Simulation summary

crystal, space group, method, result
lithium decahydro-closo-decaborate, P6₄22, DFT-r2SCAN, hole mass (along c) 22 m_e
C₁₂H₈CoCuN₈O₄, C2/c, r²SCAN+rVV10, hole mass (along b) 22 m_e; hole mass (at 7° from a) 24 m_e
Sr2LaRuO6, C2/m, DFT-r2SCAN, hole mass (at 14° from the normal to the bc plane) 2.7 m_e; hole mass (along b) 6.6 m_e; hole mass (at 14° from c) 7.2 m_e
Li2SrSiSe4, I-42m, DFT-r2SCAN, hole mass (in the ab plane) 0.61 m_e; hole mass (along c) 1.1 m_e
HfVI6, P-31m, r²SCAN+U+rVV10, hole mass (in the ab plane) 10 m_e; hole mass (along c) 6.6 m_e
Na₃Sr₂UTe₆, C2/m, r²SCAN+rVV10, hole mass (at 4° from [101]) 1.4 m_e; hole mass (along b) 2.0 m_e; hole mass (at 5° from [10−1]) 2.5 m_e
GdCo₂CmO₆, Pmc2₁, r²SCAN+U, hole mass (along b) 4.0 m_e; hole mass (along c) 11 m_e; hole mass (along a) 28 m_e
niobium(IV) pyrophosphate, Pca2₁, DFT-r2SCAN, hole mass (along a) 5.6 m_e; hole mass (along c) 6.4 m_e; hole mass (along b) 14 m_e
NaBaScBr₆, P-31c, r²SCAN+rVV10, hole mass (in the ab plane) 12 m_e; hole mass (along c) 2.1 m_e
Rb₂SeI₂Cl₄, I4/m, r²SCAN+rVV10, hole mass (in the ab plane) 1.9 m_e; hole mass (along c) 1.2 m_e
CuFe₂H₂As₂O₁₀, P-1, r²SCAN+U, hole mass (at 11° from b) 4.8 m_e; hole mass (at 9° from [10−1]) 12 m_e
LaBiO₃, C2/c, DFT-r2SCAN, hole mass (at 8° from [101]) 3.3 m_e; hole mass (at 10° from [10−1]) 8.2 m_e; hole mass (along b) 10 m_e
Lu2Si2O7, P-1, DFT-r2SCAN, hole mass (at 7° from [110]) 6.7 m_e; hole mass (at 8° from [1−10]) 9.8 m_e
CaNiSbO(PO4)2, Pnma, r²SCAN+U, hole mass (along b) 0.50 m_e
Ba3SnTa2O9, P-3m1, DFT-r2SCAN, hole mass (in the ab plane) 0.61 m_e; hole mass (along c) 0.57 m_e
TlSrBr₃, P2₁/m, r²SCAN+rVV10, hole mass (along a) 1.0 m_e; hole mass (along b) 2.2 m_e